{"compound": "RbKNaAs", "space_group": "P63mc", "method": "rSCAN", "E_form [eV/atom]": -0.45}
{"compound": "intermetallic Fe4CoGa5", "space_group": "P4/mmm", "method": "PET-OMat-S (machine-learned potential)", "E_form [eV/atom]": -0.09}
{"compound": "ruthenium palladium cobalt silicide RuPd4CoSi3", "space_group": "Amm2", "method": "N12", "E_form [eV/atom]": -0.68}
{"compound": "Zn2HgSe2Te", "space_group": "Cm", "method": "HSE06", "E_form [eV/atom]": -0.60}
{"compound": "lanthanum ruthenium iron oxide LaRu2FeO6", "space_group": "R3", "method": "r2SCAN", "E_form [eV/atom]": -1.81}
{"compound": "cesium potassium tin fluoride CsKSnF6", "space_group": "P312", "method": "r2SCAN", "E_form [eV/atom]": -2.97}
{"compound": "Sc4AuAg2Al", "space_group": "R-3m", "method": "r2SCAN", "E_form [eV/atom]": -0.51}
{"compound": "lead zinc oxide PbZnO2", "space_group": "P4mm", "method": "LAK", "remark": "doubtful: it includes the strain energy of another functional's geometry", "E_form [eV/atom]": -1.40}
{"compound": "Pt4GeS5", "space_group": "R-3m", "method": "HSE06", "E_form [eV/atom]": -0.01}
{"compound": "lutetium scandium silicide LuScSi", "space_group": "I4/mmm", "method": "BEEF-vdW", "E_form [eV/atom]": -0.60}
{"compound": "rutile tungsten dioxide", "space_group": "P42/mnm", "method": "LDA", "E_form [eV/atom]": -2.37, "measured": "WO2 (P21/c): formation enthalpy -589.9 kJ/mol, or -2.038 eV/atom (298 K)"}
{"compound": "Ag2MgSiS2Se2", "space_group": "C2", "method": "PET-MAD-S 1.6 (machine-learned potential)", "E_form [eV/atom]": -0.69}